r2SCAN gives W2AmLiO8 (P2/c) an electron mass (at 11° from c) of 2.0 m_e, an electron mass (along b) of 4.2 m_e and an electron mass (at 11° from the normal to the bc plane) of 14 m_e.